Computed values

rhombohedral ordered SnS1.75Se0.25 (R3m, no. 160) was studied in PBE, where its lattice constant a equals 7.526 Å and its lattice constant c equals 18.20 Å.
Within PBEsol, rhombohedral FeMnO6Ti2 (R3, no. 146) is found to have a lattice constant a of 5.036 Å and a lattice constant c of 13.82 Å.